Relaxed structures from a DFT study of Be on Al's site next to Be on Al's site in AlAs (F-43m)

They can include metastable forms and reference structures, such as a clean host or a free molecule. Learned potentials proposed many of the starting structures, and made any amorphous part.

A periodic cell (Al126As128Be2), relaxed in HSE06:
256
Lattice="-11.3653 11.3653 11.3653 11.3653 -11.3653 11.3653 11.3653 11.3653 -11.3653" pbc="T T T"
Al 8.564 11.398 -8.56
As 9.938 9.935 -7.123
As 7.126 12.791 -7.119
Al 8.523 8.517 -5.69
Al 14.188 8.526 -5.701
Al 5.701 11.367 -5.7
Al 11.355 11.354 -5.698
As 7.101 4.26 -4.256
As 9.946 7.101 -4.265
As 15.617 7.11 -4.279
As 7.109 9.942 -4.269
As 4.273 12.778 -4.275
Al 2.894 16.955 -2.88
Al 5.675 2.849 -2.834
Al 11.364 2.838 -2.833
Al 17.071 2.832 -2.819
Al 8.524 5.683 -2.84
Al 14.209 5.681 -2.847
Al 5.686 8.523 -2.845
Al 11.37 8.52 -2.844
Al 8.539 11.356 -2.848
Al 5.709 14.178 -2.849
As 1.378 1.442 -1.376
As 7.093 1.421 -1.413
As 12.79 1.424 -1.413
As 4.267 4.29 -1.425
As 9.941 4.261 -1.416
As 15.632 4.264 -1.423
As 7.111 7.111 -1.42
As 12.787 7.099 -1.421
As 4.268 9.945 -1.423
As 9.959 9.944 -1.421
As 7.124 12.769 -1.42
As 4.294 15.579 -1.418
As 1.491 18.317 -1.433
Al 2.841 19.811 -0.061
Al 11.366 0.008 0.009
Al 8.516 2.845 0.008
Al 14.218 2.842 0.004
Al 2.814 2.884 -0.035
Al 5.686 5.698 0.004
Al 11.365 5.68 0.004
Al 2.847 8.529 0.002
Al 8.534 8.527 0.003
Al 14.201 8.525 0.002
Al 5.695 11.355 0.001
Al 2.853 14.175 0
Al 0.012 16.978 0.012
Al 5.685 17.034 -0.006
As 1.145 21.164 1.146
As 7.094 -1.417 1.418
As 18.494 -1.404 1.42
As -1.377 1.442 1.379
As 4.22 1.426 1.374
As 9.943 1.434 1.431
As 15.659 1.413 1.399
As 1.422 4.295 1.423
As 7.092 4.265 1.431
As 12.79 4.262 1.425
As 4.275 7.12 1.432
As 9.943 7.097 1.428
As 15.622 7.107 1.425
As 1.421 9.946 1.422
As 7.116 9.944 1.428
As 12.78 9.942 1.425
As 4.275 12.769 1.428
As 1.434 15.581 1.435
As 7.104 15.622 1.421
As 4.253 18.453 1.419
As -1.434 18.317 1.492
Al 2.707 0.037 2.707
Al 8.517 0.006 2.837
Al 14.226 -0.002 2.819
Al 5.653 2.836 2.833
Al 17.061 2.844 2.828
Al -0.036 2.884 2.815
Al 2.844 5.704 2.845
Al 14.205 5.685 2.85
Al 0.001 8.529 2.848
Al 11.361 8.522 2.849
Al 5.69 14.198 2.847
Al 2.841 17.025 2.842
Al -0.062 19.811 2.842
Al 11.365 2.857 2.856
Al 8.518 5.691 2.863
Al 5.702 8.529 2.862
Al 2.851 11.356 2.852
Al 8.528 11.371 2.85
Al -0.001 14.175 2.854
Al -2.881 16.955 2.894
As 4.152 -1.409 4.153
As 1.373 1.426 4.221
As 12.793 1.409 4.242
As 7.085 -4.255 4.253
As 12.789 -4.259 4.257
As 9.938 -1.42 4.252
As 15.64 -1.419 4.251
As 7.085 1.426 4.251
As -1.426 4.29 4.268
As 4.261 4.274 4.262
As 9.947 4.286 4.291
As 15.633 4.256 4.254
As 1.431 7.12 4.276
As 7.128 7.128 4.304
As 12.783 7.107 4.276
As -1.424 9.945 4.269
As 4.28 9.948 4.281
As 9.948 9.948 4.268
As -4.276 12.778 4.274
As 1.427 12.769 4.276
As 7.112 12.79 4.275
As -1.419 15.579 4.295
As 4.264 15.618 4.265
As 1.418 18.453 4.254
Al 5.619 0.003 5.62
Al 11.364 -5.676 5.681
Al 17.039 -5.687 5.689
Al 8.511 -2.836 5.67
Al 14.213 -2.836 5.672
Al 11.366 -0.003 5.669
Al -2.835 2.849 5.676
Al 2.833 2.836 5.654
Al 8.514 2.848 5.684
Al 14.212 2.824 5.661
Al 0.003 5.698 5.687
Al 5.691 5.694 5.692
Al 11.361 5.721 5.729
Al -2.846 8.523 5.687
Al 2.861 8.529 5.703
Al 14.198 8.528 5.702
Al 8.538 8.58 5.739
Al -5.701 11.367 5.702
Al 0 11.355 5.696
Al 5.708 11.36 5.709
Al 11.317 11.373 5.727
Al -2.85 14.178 5.71
Al 2.847 14.198 5.691
Al -0.007 17.034 5.686
Al 5.682 17.045 5.683
As 7.103 -7.101 7.104
As 12.765 -7.105 7.11
As 15.622 -4.259 7.101
As 9.936 -4.25 7.093
As 1.417 -1.417 7.095
As 7.056 -1.414 7.057
As 12.787 -1.419 7.093
As -1.414 1.421 7.093
As 4.25 1.426 7.086
As 9.935 1.411 7.089
As 12.782 4.23 7.082
As -4.257 4.26 7.102
As 1.43 4.265 7.092
As 7.117 4.282 7.117
As -1.421 7.111 7.112
As 4.304 7.128 7.129
As 15.629 7.089 7.099
As -4.27 9.942 7.11
As 1.427 9.944 7.117
As -7.12 12.791 7.126
As -1.421 12.769 7.125
As 4.274 12.79 7.113
As 1.42 15.622 7.105
As 9.976 7.182 7.194
As 7.185 10.036 7.186
As 9.882 12.736 7.185
Be 8.213 11.712 8.214
Al 11.336 -8.529 8.535
Al 8.517 -5.671 8.518
Al 14.193 -5.676 8.518
Al 5.669 -2.836 8.512
Al 11.361 -2.835 8.516
Al 2.836 0.006 8.518
Al 8.495 -0.006 8.495
Al 14.214 -0.006 8.514
Al 0.007 2.845 8.517
Al 5.683 2.848 8.515
Al 11.363 2.82 8.515
Al -2.841 5.683 8.525
Al 2.862 5.691 8.519
Al 8.546 5.705 8.547
Al -5.691 8.517 8.524
Al 0.002 8.527 8.535
Al 5.738 8.58 8.539
Al -2.849 11.356 8.54
Al 2.849 11.371 8.529
Al 11.508 8.516 8.646
Al -8.561 11.398 8.565
As 9.94 -7.075 9.941
As 7.093 -4.25 9.937
As 12.785 -4.247 9.942
As 4.251 -1.42 9.939
As 9.926 -1.417 9.927
As 1.43 1.434 9.944
As 7.088 1.411 9.935
As 12.787 1.406 9.939
As 9.941 4.234 9.942
As -1.417 4.261 9.942
As 4.29 4.286 9.948
As -4.266 7.101 9.947
As 1.427 7.097 9.944
As -7.124 9.935 9.939
As 4.267 9.948 9.949
As 7.184 12.736 9.882
As 7.193 7.182 9.977
As -1.422 9.944 9.96
As 10.597 9.847 10.598
Be 11.309 -10.957 11.31
Al 8.534 -8.529 11.337
Al 5.726 11.373 11.318
Al 5.68 -5.676 11.365
Al 11.362 -5.663 11.363
Al 8.515 -2.835 11.362
Al 0.008 0.008 11.367
Al 5.668 -0.003 11.367
Al 11.357 -0.009 11.358
Al -2.834 2.838 11.365
Al 8.514 2.82 11.364
Al 2.855 2.857 11.366
Al 0.003 5.68 11.366
Al 5.728 5.721 11.362
Al -2.845 8.52 11.371
Al 2.848 8.522 11.362
Al -5.699 11.354 11.356
Al 8.645 8.516 11.509
As 7.109 -7.105 12.766
As 9.941 -4.247 12.786
As 7.092 -1.419 12.788
As -1.414 1.424 12.791
As 4.241 1.409 12.794
As 9.938 1.406 12.788
As 7.081 4.23 12.783
As 1.424 4.262 12.791
As -1.422 7.099 12.788
As 4.275 7.107 12.784
As 1.424 9.942 12.78
Al 8.517 -5.676 14.194
Al 5.671 -2.836 14.213
Al 2.818 -0.002 14.227
Al 8.513 -0.006 14.215
Al 0.003 2.842 14.219
Al 5.661 2.824 14.213
Al -2.848 5.681 14.21
Al 2.849 5.685 14.205
Al -5.702 8.526 14.189
Al 0.001 8.525 14.202
Al 5.701 8.528 14.198
As 7.101 -4.259 15.623
As 4.25 -1.419 15.641
As -1.424 4.264 15.633
As 4.253 4.256 15.634
As 7.098 7.089 15.63
As 1.398 1.413 15.66
Al 5.688 -5.687 17.04
Al -2.82 2.832 17.072
Al 2.827 2.844 17.062
As 1.419 -1.404 18.495

A periodic cell (Al126As128Be2, charge -1, net moment 1 μB), relaxed in HSE06:
256
Lattice="-11.3653 11.3653 11.3653 11.3653 -11.3653 11.3653 11.3653 11.3653 -11.3653" pbc="T T T"
As 7.102 7.104 -7.104
As 9.942 9.948 -7.115
As 7.121 12.78 -7.122
Al 5.681 5.683 -5.684
Al 11.369 5.693 -5.695
Al 8.53 8.529 -5.692
Al 14.203 8.524 -5.695
Al 5.695 11.369 -5.696
As 7.1 4.261 -4.26
As 9.945 7.104 -4.265
As 7.104 9.943 -4.264
As 4.268 12.785 -4.268
Al 5.671 2.84 -2.84
Al 11.368 2.843 -2.842
Al 8.523 5.683 -2.843
Al 14.222 5.67 -2.841
Al 5.681 8.521 -2.844
Al 11.37 8.521 -2.843
Al 2.845 11.366 -2.844
Al 8.526 11.366 -2.845
Al 5.68 14.211 -2.842
As 7.099 1.421 -1.418
As 12.789 1.422 -1.422
As 15.65 4.242 -1.424
As 4.248 4.251 -1.415
As 9.944 4.262 -1.42
As 1.42 7.101 -1.419
As 7.099 7.1 -1.419
As 12.794 7.096 -1.422
As 4.263 9.944 -1.42
As 9.946 9.942 -1.421
As 1.423 12.785 -1.42
As 7.103 12.788 -1.421
As 4.255 15.633 -1.421
Al 5.668 -0.001 0
Al 11.367 0.001 0
Al 2.796 2.809 -0.028
Al 8.52 2.843 0.002
Al 14.217 2.838 0.001
Al 19.918 2.778 -0.011
Al 5.672 5.675 -0.001
Al 11.366 5.682 0.002
Al 17.061 5.668 0.003
Al 2.842 8.521 0.001
Al 8.522 8.522 0.001
Al 0.004 11.364 0.004
Al 5.685 11.364 0.003
Al 2.842 14.209 0.004
Al 5.67 17.058 0.004
Al 2.789 19.934 0.007
As 1.297 21.394 1.298
As 7.098 -1.421 1.421
As 12.788 -1.423 1.421
As 18.474 -1.416 1.419
As 4.246 1.422 1.413
As 9.944 1.422 1.422
As 15.647 1.415 1.406
As 18.489 4.235 1.402
As 1.419 4.256 1.42
As 7.1 4.266 1.427
As 12.789 4.26 1.42
As -1.42 7.101 1.42
As 4.263 7.104 1.425
As 9.945 7.103 1.423
As 1.43 9.946 1.43
As 7.105 9.945 1.425
As 12.785 9.943 1.423
As -1.42 12.785 1.424
As 4.267 12.786 1.428
As 1.418 15.632 1.419
As 7.097 15.629 1.425
As 4.238 18.487 1.411
Al 11.367 -2.845 2.844
Al 17.057 -2.833 2.833
Al 2.776 -0.011 2.776
Al 8.52 -0.001 2.84
Al 14.22 0.002 2.83
Al 19.932 0.025 2.791
Al -0.029 2.809 2.797
Al 5.67 2.837 2.835
Al 11.365 2.844 2.843
Al 17.059 2.839 2.833
Al 2.835 5.677 2.836
Al 14.208 5.683 2.844
Al 0 8.521 2.843
Al 11.361 8.527 2.85
Al -2.845 11.366 2.846
Al 0.004 14.209 2.843
Al 2.84 17.055 2.84
Al 0.006 19.934 2.79
Al 8.52 5.691 2.852
Al 5.686 8.523 2.851
Al 2.858 11.363 2.859
Al 8.528 11.362 2.853
Al 5.692 14.2 2.857
As 4.228 -1.412 4.229
As 1.412 1.422 4.247
As -1.416 4.251 4.248
As 1.41 18.487 4.238
As 7.097 -4.264 4.263
As 12.784 -4.269 4.269
As 9.943 -1.421 4.262
As 15.63 -1.421 4.26
As 7.098 1.422 4.258
As 12.792 1.419 4.256
As 4.262 4.265 4.262
As 9.945 4.267 4.267
As 15.632 4.259 4.258
As 1.425 7.104 4.264
As 7.111 7.12 4.281
As 12.787 7.104 4.265
As -1.421 9.944 4.264
As 4.289 9.95 4.29
As 9.946 9.945 4.272
As -4.268 12.785 4.268
As 1.427 12.786 4.268
As 7.115 12.779 4.284
As -1.422 15.633 4.256
As 4.264 15.627 4.264
Al 11.367 -5.698 5.696
Al 8.522 -2.844 5.683
Al 14.209 -2.842 5.681
Al -0.001 -0.001 5.668
Al 5.662 -0.002 5.663
Al 11.368 0 5.679
Al -2.841 2.84 5.672
Al 2.834 2.837 5.67
Al 8.52 2.843 5.682
Al 14.209 2.843 5.68
Al -5.684 5.683 5.682
Al -0.002 5.675 5.673
Al 5.683 5.689 5.683
Al 11.361 5.695 5.693
Al -2.845 8.521 5.682
Al 2.85 8.523 5.687
Al 8.512 8.562 5.723
Al 5.739 11.341 5.74
Al -5.697 11.369 5.696
Al 0.002 11.364 5.686
Al 11.331 11.378 5.727
Al -2.843 14.211 5.681
Al 2.856 14.2 5.693
Al 8.555 14.16 5.737
Al 5.691 17.036 5.692
As 4.262 -4.264 7.098
As 9.943 -4.264 7.105
As 15.621 -4.268 7.106
As 1.42 -1.421 7.099
As 7.092 -1.419 7.092
As 12.786 -1.421 7.103
As -1.419 1.421 7.1
As 4.258 1.422 7.099
As 9.944 1.42 7.101
As -4.261 4.261 7.101
As 1.426 4.266 7.101
As 7.104 4.266 7.105
As 12.785 4.262 7.102
As -7.105 7.104 7.103
As -1.42 7.1 7.1
As 4.281 7.119 7.112
As 9.947 7.12 7.114
As -4.265 9.943 7.105
As 1.424 9.945 7.106
As -7.123 12.78 7.121
As -1.421 12.788 7.103
As 4.284 12.779 7.116
As 1.424 15.629 7.098
As 7.114 15.611 7.114
As 7.22 10.017 7.22
As 9.885 12.689 7.215
Al 8.532 -5.695 8.533
Al 14.197 -5.697 8.524
Al 5.682 -2.844 8.523
Al 11.366 -2.844 8.525
Al 2.839 -0.001 8.521
Al 8.518 -0.001 8.519
Al 0.001 2.843 8.52
Al 5.681 2.843 8.521
Al 11.364 2.843 8.525
Al -2.844 5.683 8.524
Al 2.851 5.691 8.52
Al 8.525 5.696 8.526
Al 14.193 5.696 8.525
Al -5.693 8.529 8.531
Al 0.001 8.522 8.523
Al 5.723 8.562 8.513
Al 11.319 8.59 8.55
Al -2.845 11.366 8.527
Al 2.852 11.362 8.529
Be 8.476 11.445 8.477
Al 5.736 14.16 8.556
As 9.947 -7.114 9.948
As 7.104 -4.264 9.943
As 4.261 -1.421 9.944
As 9.944 -1.42 9.944
As 1.421 1.422 9.945
As 7.1 1.42 9.945
As -1.421 4.262 9.945
As 4.266 4.267 9.946
As 9.943 4.263 9.944
As -4.265 7.104 9.946
As 1.422 7.103 9.946
As 7.114 7.12 9.948
As 12.768 7.123 9.938
As -7.116 9.948 9.943
As -1.422 9.942 9.947
As 4.271 9.945 9.947
As 7.215 12.689 9.885
As 12.699 -10.02 10.029
As 10.009 10.075 10.01
Be 11.329 -11.294 11.33
Al 8.549 8.59 11.319
Al 5.726 11.378 11.332
Al 11.363 -5.695 11.364
Al 2.844 -2.845 11.368
Al 8.524 -2.844 11.366
Al -0.001 0.001 11.368
Al 5.678 0 11.369
Al -2.843 2.843 11.368
Al 2.843 2.844 11.366
Al 8.524 2.843 11.365
Al 0.001 5.682 11.367
Al 5.693 5.695 11.361
Al 11.36 5.697 11.361
Al -2.844 8.521 11.371
Al 2.849 8.527 11.362
As 10.029 -10.02 12.699
As 4.268 -4.269 12.784
As 7.102 -1.421 12.787
As -1.422 1.422 12.789
As 4.255 1.419 12.792
As 1.419 4.26 12.79
As 7.101 4.262 12.786
As -1.423 7.096 12.795
As 4.264 7.104 12.788
As 9.937 7.123 12.769
Al 8.523 -5.697 14.197
Al 5.681 -2.842 14.209
Al 2.829 0.002 14.22
Al 0.001 2.838 14.218
Al 5.679 2.843 14.21
Al -2.842 5.67 14.222
Al 2.843 5.683 14.208
Al 8.524 5.696 14.193
Al -5.696 8.524 14.204
As 7.105 -4.268 15.622
As 4.26 -1.421 15.631
As 1.405 1.415 15.647
As 4.257 4.259 15.633
As -1.424 4.242 15.65
Al 2.832 -2.833 17.058
Al 2.832 2.839 17.06
As 1.418 -1.416 18.475
As 1.401 4.235 18.49
Al 2.791 0.025 19.933
Al -0.011 2.778 19.919

A periodic cell (Al126As128Be2, charge -2), relaxed in HSE06:
256
Lattice="-11.3653 11.3653 11.3653 11.3653 -11.3653 11.3653 11.3653 11.3653 -11.3653" pbc="T T T"
As 12.787 7.105 -7.104
As 9.943 9.945 -7.104
Al 5.683 5.683 -5.68
Al 11.367 5.682 -5.679
Al 8.521 8.526 -5.679
Al 8.516 14.206 -5.683
As 7.105 4.262 -4.259
As 12.786 4.26 -4.257
As 18.463 4.26 -4.257
As 9.943 7.102 -4.259
As 12.786 9.94 -4.257
As 7.095 9.951 -4.264
As 7.096 15.629 -4.265
Al 5.661 14.204 -2.854
Al 5.693 2.835 -2.83
Al 11.364 2.842 -2.822
Al 17.035 2.844 -2.828
Al 2.847 5.682 -2.838
Al 8.533 5.673 -2.827
Al 14.204 5.683 -2.828
Al 5.686 8.522 -2.837
Al 11.37 8.512 -2.827
Al 8.523 11.361 -2.838
As 7.121 1.429 -1.402
As 12.784 1.424 -1.404
As 4.27 4.263 -1.414
As 9.947 4.261 -1.404
As 15.609 4.255 -1.402
As 7.106 7.102 -1.417
As 12.778 7.086 -1.4
As 4.259 9.949 -1.425
As 9.943 9.94 -1.417
As 7.095 12.788 -1.427
As 4.244 15.635 -1.44
Al 17.034 0.01 0.009
Al 2.846 2.837 0
Al 19.882 2.842 0.001
Al 0.001 5.685 -0.003
Al 5.706 5.671 0.019
Al 17.026 5.685 0.012
Al 2.847 8.524 0
Al 8.539 8.505 0.018
Al 14.204 8.513 0.01
Al 11.37 11.35 0.012
Al 5.685 11.36 0.001
Al 2.839 14.206 -0.014
Al 8.521 14.202 -0.002
Al 5.67 17.045 -0.015
Al 2.834 19.88 -0.015
Al 11.335 0.058 0.057
Al 8.569 2.818 0.055
Al 14.153 2.876 0.056
Al 11.389 5.638 0.06
As 7.121 -1.401 1.428
As 12.784 -1.404 1.424
As 4.27 1.423 1.423
As 15.612 1.424 1.423
As 21.31 1.415 1.414
As 1.422 4.262 1.419
As 7.134 4.268 1.44
As 18.461 4.26 1.423
As 4.268 7.102 1.421
As 9.947 7.089 1.434
As 15.594 7.08 1.443
As 1.42 9.949 1.414
As 7.106 9.94 1.421
As 12.778 9.924 1.437
As 4.261 12.787 1.417
As 9.943 12.782 1.421
As 1.421 15.629 1.415
As 7.098 15.629 1.415
As 10.039 1.528 1.527
As 12.693 4.174 1.523
Al 5.693 -2.829 2.834
Al 11.364 -2.822 2.842
Al 17.036 -2.827 2.843
Al 2.846 0 2.836
Al 19.882 0.002 2.841
Al 8.569 0.056 2.817
Al -0.001 2.839 2.838
Al 5.709 2.842 2.842
Al 17.021 2.849 2.848
Al 2.849 5.68 2.843
Al 0.001 8.527 2.838
Al 8.533 11.35 2.85
Al 2.847 11.361 2.841
Al 0.001 14.208 2.837
Al 5.683 14.204 2.84
Al 2.843 17.049 2.835
Al -0.001 19.888 2.837
Al 14.154 0.057 2.875
Be 11.342 2.885 2.885
Al 8.62 5.61 2.913
Al 14.116 5.662 2.861
Al 5.706 8.504 2.852
Al 11.389 8.463 2.885
As 12.693 1.523 4.174
As 7.105 -4.258 4.261
As 12.786 -4.257 4.26
As 18.463 -4.257 4.26
As 4.27 -1.414 4.263
As 9.947 -1.403 4.26
As 15.609 -1.401 4.254
As 1.422 1.42 4.262
As 7.134 1.44 4.268
As 18.461 1.423 4.26
As -1.422 4.262 4.261
As 4.271 4.262 4.261
As 10.134 4.262 4.261
As 15.603 4.262 4.261
As 12.693 7 4.349
As 1.422 7.104 4.261
As 7.133 7.084 4.255
As -1.422 9.945 4.262
As 4.27 9.938 4.26
As 9.947 9.927 4.262
As 1.422 12.785 4.261
As 7.105 12.782 4.261
As -1.423 15.627 4.261
As 4.262 15.627 4.261
Al 11.389 0.061 5.638
Al 8.62 2.914 5.609
Be 11.342 5.639 5.638
Al 14.153 8.467 5.648
Al 5.683 -5.68 5.683
Al 11.367 -5.679 5.681
Al 2.847 -2.837 5.681
Al 8.533 -2.826 5.673
Al 14.204 -2.828 5.683
Al 0.001 -0.003 5.685
Al 5.706 0.02 5.67
Al 17.026 0.012 5.685
Al 2.85 2.844 5.679
Al 14.116 2.862 5.662
Al -0.001 5.685 5.685
Al 5.709 5.682 5.681
Al 17.021 5.675 5.675
Al -2.848 8.522 5.681
Al 2.846 8.524 5.687
Al 8.569 8.468 5.706
Al 11.364 11.346 5.681
Al -0.002 11.366 5.686
Al 5.693 11.353 5.689
Al -2.843 14.202 5.685
Al 2.843 14.205 5.687
Al 8.522 14.204 5.686
As 12.693 4.35 7
As 10.039 6.996 6.995
As 12.787 -7.103 7.104
As 4.261 -4.263 7.106
As 9.943 -4.258 7.102
As 15.626 -4.258 7.102
As 7.106 -1.416 7.102
As 12.778 -1.4 7.086
As -1.422 1.42 7.103
As 4.268 1.422 7.102
As 9.947 1.435 7.089
As 15.594 1.444 7.08
As 1.422 4.262 7.104
As 7.134 4.256 7.083
As -1.421 7.109 7.109
As 4.27 7.101 7.1
As 15.612 7.1 7.099
As -4.264 9.944 7.106
As 1.422 9.947 7.107
As 7.121 9.925 7.094
As 12.784 9.928 7.099
As -7.1 12.783 7.108
As -1.421 12.787 7.108
As 4.265 12.78 7.105
As 9.945 12.78 7.102
Al 8.52 -5.678 8.525
Al 5.685 -2.836 8.522
Al 11.37 -2.826 8.511
Al 2.847 0 8.523
Al 8.539 0.019 8.505
Al 14.205 0.011 8.513
Al 0.001 2.839 8.526
Al 5.706 2.853 8.503
Al 11.39 2.886 8.463
Al 14.153 5.648 8.467
Al -2.848 5.682 8.522
Al 2.846 5.687 8.523
Al 8.569 5.706 8.467
Al -5.696 8.514 8.513
Al -0.005 8.538 8.538
Al 5.69 8.525 8.524
Al 11.335 8.466 8.465
Al -2.844 11.365 8.534
Al 2.834 11.374 8.538
Al 8.522 11.354 8.523
As 9.943 -7.104 9.944
As 12.786 -4.256 9.939
As 4.259 -1.425 9.948
As 9.943 -1.416 9.94
As 1.42 1.415 9.949
As 7.106 1.421 9.939
As 12.778 1.438 9.923
As -1.422 4.262 9.944
As 4.27 4.261 9.937
As 9.947 4.263 9.927
As -4.264 7.107 9.944
As 1.422 7.107 9.946
As 7.121 7.095 9.925
As 12.784 7.1 9.927
As -7.102 9.944 9.944
As 4.263 9.945 9.944
As 9.952 9.923 9.922
As -9.943 12.782 9.942
As 7.101 12.782 9.945
As 7.095 -4.264 9.95
As -1.413 9.966 9.966
Al 11.37 0.012 11.349
Al 8.533 2.85 11.349
Al 11.364 5.682 11.345
Al 8.523 -2.838 11.361
Al 5.685 0.001 11.359
Al 2.847 2.842 11.361
Al -0.001 5.687 11.366
Al 5.693 5.689 11.352
Al -2.844 8.535 11.365
Al 2.834 8.539 11.374
Al 8.522 8.524 11.354
Al -5.675 11.364 11.364
Al 11.361 11.351 11.35
As 9.943 -4.261 12.785
As 7.095 -1.427 12.787
As 4.261 1.417 12.786
As 9.943 1.422 12.781
As 1.422 4.262 12.784
As 7.105 4.262 12.781
As -7.1 7.109 12.783
As -1.42 7.109 12.786
As 4.265 7.106 12.78
As 9.945 7.103 12.78
As -9.943 9.943 12.782
As 7.101 9.945 12.782
Al 8.516 -5.683 14.206
Al 5.661 -2.854 14.203
Al 2.839 -0.014 14.205
Al 8.52 -0.002 14.202
Al 0.001 2.837 14.207
Al 5.683 2.841 14.203
Al -2.843 5.686 14.202
Al 2.843 5.688 14.205
Al 8.522 5.687 14.203
As 7.096 -4.264 15.628
As 4.244 -1.44 15.634
As 1.42 1.415 15.629
As 7.098 1.415 15.628
As -1.423 4.262 15.627
As 4.262 4.262 15.627
Al 5.67 -0.014 17.045
Al 2.843 2.836 17.049
Al 2.834 -0.015 19.88
Al -0.001 2.837 19.888
